Q: What does r2SCAN+rVV10 give for the reaction SiMe3* → SiMe2* + Me* (further dissociation; following SiMe3(NMe2) → SiMe3* + NMe2*; the grafted Si is bonded to three Ru of the surface) on clean Ru(0001) (1.01 nm² supercell)?
A: The Si-C distance at the transition state (a bond that the reaction breaks) is 2.19 Å and the lower bound on the transition state's imaginary frequency is 153 cm-1.

Q: What does r2SCAN+rVV10 give for the reaction SiH2Cl2(g) → SiH2Cl* + Cl* (dissociative adsorption; SiH2Cl goes to the C atom and Cl to the Si atom) at the two atoms of one dimer (bare Si and bare C) on otherwise H-covered Si(001) with a (2×1) reconstruction (2.36 nm² supercell)?
A: The Si-C distance at the transition state (a bond that the reaction forms) is 2.87 Å, the Cl-Si distance at the transition state (a bond that the reaction forms) is 2.56 Å, the Si-Cl distance at the transition state (a bond that the reaction breaks) is 2.13 Å and the lower bound on the transition state's imaginary frequency is 72 cm-1.

Task: estimate the r2SCAN+rVV10 result for the etch step (*Si)3SiF + CF2(g) → (*Si)2SiF-CF2-*Si (CF2 inserting into the Si-Si back bond) on Si(111), with one F on each top Si atom (1.15 nm² cell).
Answer: Si-C distance at the transition state (a bond that the reaction forms, shorter of two) 2.05 Å, Si-C distance at the transition state (a bond that the reaction forms, longer of two) 3.12 Å, Si-Si distance at the transition state (a bond that the reaction breaks) 2.42 Å and lower bound on the transition state's imaginary frequency 29 cm-1